bare Co(0001), band of the antisymmetric Hf-Cl stretch of Cl bonded to Hf (one mode per cell) at the reacting site after the step HfCl4 → HfCl3* + Cl*, 0.8 nm² cell
functional: rev-vdW-DF2
remark: not checked against measurements; the product may have lower forms
IR intensity per cell with the field normal to the surface: 1.0 km/mol